| formula | system | functional | remark | result |
|---|---|---|---|---|
| a-Si2N2O slab carrying 1.7 NH2, 3.4 OH and 3.4 NH per nm² of surface | etch step (*N)(*O)2Si(NH2) + H2O(g) → (*N)(*O)2Si(OH) + NH3(g) (H2O replacing NH2), at the Si that starts bonded to O at 1.63, O at 1.64, N at 1.71 and N at 1.72 Å, whose 1.71 Å bond breaks, 1.18 nm² cell | RPBE//r²SCAN+rVV10 | not checked against measurements; its edge-sharing tetrahedra may be unusually reactive; one patch of a glass that a learned potential made; one site of one small amorphous model; the surface is metastable, as it has a lower form | reaction energy from separated reactants to separated products -0.34 eV; reaction energy ΔEr (free reactants to adsorbed products, desorption excluded) -0.50 eV; desorption energy of the gas-phase product 0.16 eV |
| HfS2 bilayer with antiparallel layers shifting laterally from AbC AcB to AbC BaC stacking order | at -2% biaxial strain, sites lettered from the bottom, anions in capitals | optB86b-vdW | not checked against measurements; this method probably binds layers somewhat too strongly | binding energy per area between adjacent layers 21.61 meV/Å²; sliding energy barrier 11.10 meV per unit cell; sliding energy barrier per unit area 1.023 meV/Å² |
| amorphous In-Zn-O with In:Zn = 2:1 | O atom (bonded to 4 In; to 3 In and 1 Zn without the defect; 3.45 Å from the defect) at an O vacancy holding one H (charge -1; as H on metal; the missing O was bonded to 2 In and 1 Zn; nearest metals In at 1.4 Å, In at 2.0 Å, Zn at 3.1 Å, Zn at 3.2 Å and In at 3.7 Å) | r²SCAN | such values missed their lab check; a learned potential made the glass; metals trap two of the electrons, and in HSE06 such forms are almost never as stable as charge +1; includes a lasting rearrangement of the glass; the sign means little, as η is near 1 | ¹⁷O quadrupole coupling constant (C_Q) -2.24 MHz; ηQ 0.91 |
| reaction N2H4* → 2 NH2* on Rh(111) precovered with 2.5 Me-amd per nm² | 1.57 nm² cell, Me-amd: N,N'-dimethylacetamidinate | optB88-vdW//rev-vdW-DF2 | the same calculation in rev-vdW-DF2 missed its lab check on clean surfaces' barriers; any barrier to entering the layer is left out | transition-state energy referenced to the vapor-phase reactant -0.79 eV |